formula; symmetry; case; expt.; theory; remark; result
CaGaGeH; P3m1; (112̄0) facet, film thickness 4.2 Å; -; DFT (LDA); -; ionization potential 4.2 eV
Ge₆SiC₃; Cm; -; -; DFT-PBE; doubtful: it includes the strain energy of another functional's geometry; ΔH_mix relative to Ge₃Si₂ (Cm) and Ge₃C₂ (Cm) -16.19 meV/atom
AlBNP; P3m1; neutral vacancy on the B sublattice (VB), supercell of 36 atoms; -; PBE0; doubtful; "net μ_spin per cell 0.500 Bohr magnetons; largest local magnetic moment (spin contribution) 0.055 Bohr magnetons"
tin germanide (Sn₃Ge); C2/c; (001) facet, film thickness 4.0 Å; -; WC; doubtful; work function φ 4.1 eV
BiSbS₂I₂; Pmn2₁; 2D form, 2L; -; PBE+D3(BJ); -; average electron effective mass 0.31 m₀
sodium oxide; Fm3̄m; (111) facet, film thickness 19.2 Å; -; DFT-PBEsol; -; calculated minimum vertical band gap 1.711 eV
lanthanum yttrium oxide; P2₁/m; (010) facet, film thickness 5.6 Å; -; HSE06@PBE; -; conduction band minimum below the vacuum level 1.1 eV
strontium zinc aluminum silicide (SrZnAlSi₂); P3m1; (112̄0) facet, film thickness 6.2 Å; -; DFT-PBE; -; work function φ 3.5 eV
CrSi; P213; -; -; DFT-r2SCAN; -; density of states within about 0.2 eV of the Fermi energy 0.983 states/eV per atom
SiO2; C2221; (110) surface, 13.0 Å film; bulk SiO2 (phase not stated): band gap 8.8 eV (approximate value); PBE0@PBE; -; calculated E_g 4.5 eV
SnWS₃Se; P3m1; As atom occupying a Se lattice site (AsSe), -1% (0001) epitaxial strain, dopant fraction 1/4; -; PBE+D3(BJ); -; "lattice parameter a 3.362 Å; c-axis length 11.90 Å; mean distance between the dopant and its 3 nearest neighbours 2.582 Å; lattice volume change on a per-atom basis -1.813 %"
theta-tantalum nitride; P6̄m2; O atom occupying a N lattice site (ON), sublattice concentration 1/18; -; SevenNet-l3i5 (machine-learned potential); -; substitution energy E_sub -0.9 eV
β-tin nitride; -; (0001) facet, film thickness 5.2 Å; -; PET-MAD-S 1.6 (machine-learned potential); -; surface energy 1.7 J/m²
lead tin selenide (PbSnSe₃); R3m; 2D form, 2L; -; rev-vdW-DF2; doubtful; work function φ 5.9 eV
lanthanum iridium silicide (LaIrSi₃); I4mm; neutral vacancy on the Si sublattice (VSi) (4-fold site), supercell of 25 atoms; -; DFT-PBEsol; -; "mean outward NN displacement Δr around the defect 0.030 Å; maximum atomic displacement in the host lattice 0.067 Å"
CoCu; P-3m1; -; -; SevenNet-l3i5 (machine-learned potential); -; cell volume per atom 11 A^3/atom